Computed values

HSE06 ΔSCF gives a Si atom (bonded to 1 F at 1.60 Å, 1 O at 1.65 Å and 2 Si at 2.31 to 2.33 Å; bonded to the added F; 0.8 Å into the Si from the interface) at a Si dangling bond (backed by two Si and one O) with added F (charge 0; 0.2 Å into the Si from the interface) in a stack of Al2O3-covered Si(001) (remark: atoms' shifts narrowly missed their lab check; one small model of the interface; the frozen core made Si's shifts 12% too large in test molecules) a Si 2p core-level shift relative to the mean binding energy inside defect-free Si of 1.84 eV.